Simulation summary

At the LDA level, a film, in (001) orientation, of MgCuAl2 (~11 Å thick, outermost Al replaced by Tl) shows an electronic DOS in a window of about ±0.2 eV centered on the Fermi energy of 0.459 states/eV per atom.
According to revPBE, an atomically thin sheet of TaMoS4 (Cm) (1-layer-thick film) has an electronic DOS in a window of about ±0.2 eV centered on the Fermi energy of 0.441 states/eV per atom.